DFT results

ordered PbTe$_{0.25}$S$_{0.75}$ (Pm$\bar{3}$m, #221) by DFT (LDA) => calculated band gap 0.00 eV
In3Ga3Al2As8 (P3m1) by DFT-PBE => cell parameter a 4.167 angstrom, lattice parameter c 27.53 angstrom